Computed values

amorphous Si3N4 with 4.3×10¹⁴ cm⁻² NH2 and 4.3×10¹⁴ cm⁻² NH, reaction N-H* + HfCp2Me2 → N-Hf(C5H5)2Me* + CH4 (HfCp2Me2 = bis(cyclopentadienyl)dimethylhafnium) at a full inhibitor layer of acetic acid (bound by AcOH + NH2* → C2H3O2* + NH3; 4.3 per nm²), 1.16 nm² cell by rev-vdW-DF2//r²SCAN+rVV10 (remark: not checked against measurements; from a constrained structure, not a true saddle; its edge-sharing tetrahedra may be unusually reactive; one patch of a glass that a learned potential made; the slab has a lower form) → TS energy relative to separated reactants 1.22 eV, activation energy from the adsorbed state 1.97 eV, ΔETS = ETS(with inhibitor) − ETS(without inhibitor), best site on each surface 1.05 eV
bare W(110), reaction Hf(NEtMe)4 → Hf(NEtMe)3* + NEtMe* (Hf(NEtMe)4 = tetrakis(ethylmethylamido)hafnium) at a full inhibitor layer of ethanol (bound by EtOH → C2H5O* + ½ H2; 6.7 per nm²), less one molecule per cell,, 1.48 nm² cell by rev-vdW-DF2//r²SCAN+rVV10 (remark: not checked against measurements; a higher saddle may lie on the way; from a constrained structure, not a true saddle; the reference layer relaxed to a lower form) → TS energy relative to separated reactants 3.06 eV, activation energy from the adsorbed state 3.77 eV, ΔETS = ETS(with inhibitor) − ETS(without inhibitor), best site on each surface 5.76 eV
clean Mo(110) surface, reaction Mo(NMe2)4 → C8H23MoN4* + H* (by C-H scission; Mo(NMe2)4 = tetrakis(dimethylamido)molybdenum) at a full inhibitor layer of bis(dimethylamino)dimethylsilane (bound by SiMe2(NMe2)2 → SiC6H17N2* + ½ H2; 2.0 per nm²), 1.54 nm² cell by optB88-vdW//r²SCAN+rVV10 (remark: not checked against measurements; the inhibitors move aside, over an unknown barrier) → TS energy relative to separated reactants 0.89 eV, ΔETS = ETS(with inhibitor) − ETS(without inhibitor), best site on each surface 4.31 eV
Si(100) (2×1) reconstructed surface with every dimer atom capped by one H, reaction [C4H9O3P]H* + HfCl4 → [C4H9O3P]HfCl3* + HCl at a full inhibitor layer of butylphosphonic acid (bound by BuPO3H2 + H* → PC4H10O3* + H2; 5.1 per nm²), less one molecule per cell,, 1.18 nm² cell by rev-vdW-DF2//r²SCAN+rVV10 (remark: not checked against measurements; from a constrained structure, not a true saddle; the products lie above the transition state) → TS energy relative to separated reactants 0.25 eV
a-Al2O3 with a surface OH coverage of 7.2 per nm², reaction MoCl5 → MoCl4* + Cl* at a full inhibitor layer of pyrrole (bound by pyrrole + OH* → C4H4N* + H2O; 2.7 per nm²), 1.11 nm² cell by HSE06-D3(BJ)//r²SCAN+rVV10 (remark: not checked against measurements; its electronic state is in doubt; one patch of a glass that a learned potential made; the slab has a lower form) → TS energy relative to separated reactants -0.44 eV, activation energy from the adsorbed state 1.27 eV, ΔETS = ETS(with inhibitor) − ETS(without inhibitor), best site on each surface 1.52 eV
a-HfO2 with a surface OH coverage of 6.7 per nm², reaction O-H* + Hf(NEtMe)4 → O-Hf(NEtMe)3* + HNEtMe (Hf(NEtMe)4 = tetrakis(ethylmethylamido)hafnium) at a full inhibitor layer of aniline (bound by aniline + OH* → C6H6N* + H2O; 4.2 per nm²), 1.19 nm² cell by HSE06-D3(BJ)//r²SCAN+rVV10 (remark: not checked against measurements; a surface atom is drawn up, over an unknown barrier; an unconfirmed saddle; one patch of a glass that a learned potential made) → TS energy relative to separated reactants 1.57 eV, ΔETS = ETS(with inhibitor) − ETS(without inhibitor), best site on each surface 3.76 eV
organosilica glass (SiCOH) with Si:CH3 = 3:2 (model composition Si27C18O45H54), reaction Si-CH3 + H2S → Si-SH + CH4 of one molecule with one Si-CH3 bond, mean over 3 typical bonds by r²SCAN+rVV10 (remark: barely checked against measurements; the glass is a bond-switching model; probably about 0.2 eV too low, to judge by coupled cluster on molecules) → energy of the transition state with respect to the separated reactants (free molecule and glass) 2.23 eV, activation energy Ea from the lowest-energy pre-reaction state at the bond 2.52 eV
a-Hf2Si2O5N2, reaction Hf-O + HF → Hf-F + H-O of one molecule with one Hf-O bond, at one 1.89 Å bond picked as typical, with the attacked Hf bonded to 3 O and 2 N, and the leaving O to 1 Si and 1 Hf at an angle of 157° to the bond by r²SCAN+rVV10 (remark: barely checked against measurements; a learned potential made the glass; probably about 0.2 eV too low, to judge by coupled cluster on molecules; the search is unsure in glasses with a metal; the attacked bond doesn't fully break) → energy of the transition state with respect to the separated reactants (free molecule and glass) 0.32 eV, activation energy Ea from the lowest-energy pre-reaction state at the bond 0.94 eV
clean Cu(111) surface, reaction Hf(NMe2)4 → Hf(NMe2)3* + NMe2* (Hf(NMe2)4 = tetrakis(dimethylamido)hafnium) at a full inhibitor layer of butylamine (bound by BuNH2 → C4H10N* + ½ H2; 6.1 per nm²), 1.48 nm² cell by rev-vdW-DF2//r²SCAN+rVV10 (remark: not checked against measurements; a surface atom is drawn up, over an unknown barrier; from a constrained structure, not a true saddle; its electronic state is in doubt) → TS energy relative to separated reactants 3.25 eV, activation energy from the adsorbed state 3.66 eV
Si32P4O74 model of phosphosilicate glass with one phosphorus atom per eight silicon atoms, reaction P-O + H2O → P-OH + H-O of one molecule with one P-O bond, at one 1.58 Å bond picked for a low transition state and for a low product, with the attacked P bonded to 4 O, and the leaving O to 1 P and 1 Si at an angle of 147° to the bond by PBE0-D3(BJ) on r²SCAN+rVV10 geometries (remark: barely checked against measurements; the glass is a bond-switching model; probably about 0.2 eV too low, to judge by coupled cluster on molecules; the highest of 2 saddles; the H passes by way of another atom; a higher saddle may lie on the way) → energy of the transition state with respect to the separated reactants (free molecule and glass) 0.84 eV, activation energy Ea from the lowest-energy pre-reaction state at the bond 1.32 eV
silicon-rich hydrogenated amorphous silicon nitride (SiN:H) with 13% H (modelled as Si52N56H16), reaction Si-N + HF → Si-F + H-N of one molecule with one Si-N bond, at one 1.78 Å bond picked for a low transition state, with the attacked Si bonded to 3 N and 1 Si, and the leaving N to 3 Si at angles of 103° and 113° to the bond by r²SCAN+rVV10 (remark: barely checked against measurements; the glass is a bond-switching model; probably about 0.2 eV too low, to judge by coupled cluster on molecules; the attacked bond doesn't fully break) → energy of the transition state with respect to the separated reactants (free molecule and glass) -0.28 eV, activation energy Ea from the lowest-energy pre-reaction state at the bond 0.28 eV
clean Ru(0001) surface, reaction [C2H5O]* + Hf(OtBu)4 → OtBu* + [C2H5O]Hf(OtBu)3 (Hf(OtBu)4 = tetrakis(tert-butoxo)hafnium) at a full inhibitor layer of ethanol (bound by EtOH → C2H5O* + ½ H2; 5.7 per nm²), 1.57 nm² cell by rev-vdW-DF2//r²SCAN+rVV10 (remark: not checked against measurements; from a constrained structure, not a true saddle) → TS energy relative to separated reactants 3.63 eV, activation energy from the adsorbed state 4.36 eV
amorphous SiO2 with 4.1 OH per nm², reaction [C2H5O]* + MoF6 → F* + [C2H5O]MoF5 at a full inhibitor layer of ethanol (bound by EtOH + OH* → C2H5O* + H2O; 3.4 per nm²), less one molecule per cell,, 1.45 nm² cell by HSE06-D3(BJ)//r²SCAN+rVV10 (remark: not checked against measurements; one patch of a glass that a learned potential made; the slab has a lower form) → TS energy relative to separated reactants 1.01 eV, activation energy from the adsorbed state 1.39 eV, reaction energy to the adsorbed products, relative to the separated reactants -0.98 eV, E(separated products) − E(separated reactants) -0.49 eV
bare TiN(100), reaction [C2F3O2]* + Ru(tmm)(CO)3 → [C2F3O2]Ru(tmm)(CO)2* + CO (Ru(tmm)(CO)3 = tricarbonyl(trimethylenemethane)ruthenium) at a full inhibitor layer of CF3COOH (bound by CF3COOH → C2O2F3* + ½ H2; 5.6 per nm²), less one molecule per cell,, 1.78 nm² cell by optB88-vdW//r²SCAN+rVV10 (remark: not checked against measurements; from a constrained structure, not a true saddle) → TS energy relative to separated reactants 4.55 eV
organosilicate glass (SiCOH) with one methyl group to each Si (modelled as Si22C22O33H66), reaction Si-CH3 + HF → Si-F + CH4 of one molecule with one Si-CH3 bond, mean over 3 typical bonds by PBE0-D3(BJ) on r²SCAN+rVV10 geometries (remark: barely checked against measurements; the glass is a bond-switching model; probably about 0.2 eV too low, to judge by coupled cluster on molecules) → energy of the transition state with respect to the separated reactants (free molecule and glass) 1.61 eV, activation energy Ea from the lowest-energy pre-reaction state at the bond 2.03 eV
native oxide of tungsten, modeled as amorphous WO3 with 4.1 OH per nm², reaction O-H* + Ru(PhEt)(Et-chd) → O-Ru(Et-chd)(PhEt·H)* (Ru(PhEt)(Et-chd) = (1-ethyl-1,4-cyclohexadiene)(ethylbenzene)ruthenium), 1.46 nm² cell by optB88-vdW//r²SCAN+rVV10 (remark: r2SCAN+rVV10 missed its lab check on barriers; a lower path may exist; one patch of a glass that a learned potential made) → TS energy relative to separated reactants -0.65 eV, maximum activation energy from any minimum along the reaction path 1.19 eV
organosilicate glass (SiCOH) with CH2 as a quarter of its bridges (modelled as Si32C16O48H32), reaction Si-C + NH3 → Si-NH2 + H-C of one molecule with one Si-C bond, lowest found in a search over such bonds by PBE0-D3(BJ) on r²SCAN+rVV10 geometries (remark: barely checked against measurements; the glass is a bond-switching model; probably about 0.2 eV too low, to judge by coupled cluster on molecules) → energy of the transition state with respect to the separated reactants (free molecule and glass) 1.54 eV
SiOCN glass (H atomic fraction 11%, model stoichiometry Si40O40N18C10H14), reaction Si-C + H2O → Si-OH + H-C of one molecule with one Si-C bond, at one 1.98 Å bond picked for a low transition state, with the attacked Si bonded to 3 O and 1 C, and the leaving C to 2 H and 2 Si at angles of 101°, 102° and 140° to the bond by rev-vdW-DF2 on r²SCAN+rVV10 geometries (remark: barely checked against measurements; the glass is a bond-switching model; probably about 0.2 eV too low, to judge by coupled cluster on molecules) → energy of the transition state with respect to the separated reactants (free molecule and glass) 0.91 eV, activation energy Ea from the lowest-energy pre-reaction state at the bond 0.65 eV
a-TiO2 with a surface OH coverage of 4.1 per nm², reaction O-H* + Ru(EtCp)2 → O-Ru(EtCp)* + EtCpH (Ru(EtCp)2 = bis(ethylcyclopentadienyl)ruthenium) at a full inhibitor layer of butanethiol (bound by BuSH + OH* → C4H9S* + H2O; 2.7 per nm²), 1.46 nm² cell by optB88-vdW//r²SCAN+rVV10 (remark: not checked against measurements; an unconfirmed saddle; one patch of a glass that a learned potential made) → TS energy relative to separated reactants 1.14 eV, activation energy from the adsorbed state 2.28 eV, ΔETS = ETS(with inhibitor) − ETS(without inhibitor), best site on each surface 1.11 eV
native oxide of Co metal (wurtzite CoO(0001) model, 5.7 bridging OH groups per nm²), reaction [C2H3O2]* + HfCl4 → Cl* + [C2H3O2]HfCl3* at a full inhibitor layer of acetic acid (bound by AcOH + OH* → C2H3O2* + H2O; 5.7 per nm²), 1.40 nm² cell by optB88-vdW//r²SCAN+rVV10 (remark: not checked against measurements; a higher saddle may lie on the way; an unconfirmed saddle; this method nearly closes the oxide's gap) → TS energy relative to separated reactants -0.22 eV, activation energy from the adsorbed state 0.31 eV
amorphous Si28B6P4O75 (BPSG, 3 B : 2 P : 14 Si), reaction B-O + H2O → B-OH + H-O of one molecule with one B-O bond, at one 1.37 Å bond picked for a low transition state, with the attacked B bonded to 3 O, and the leaving O to 1 B and 1 Si at an angle of 123° to the bond by PBE0-D3(BJ) on r²SCAN+rVV10 geometries (remark: barely checked against measurements; the glass is a bond-switching model; probably about 0.2 eV too low, to judge by coupled cluster on molecules) → energy of the transition state with respect to the separated reactants (free molecule and glass) 0.51 eV, activation energy Ea from the lowest-energy pre-reaction state at the bond 1.21 eV
2×1 reconstruction of the Si0.5Ge0.5 (100) surface terminated with one hydrogen per dimerized atom, reaction Ge-H* + GeH4 → Ge-GeH3* + H2, 1.22 nm² cell by ωB97M-V//r²SCAN+rVV10 with a CCSD(T) cluster correction (remark: r2SCAN+rVV10 missed its lab check on barriers; one random arrangement of the alloy) → TS energy relative to separated reactants 2.19 eV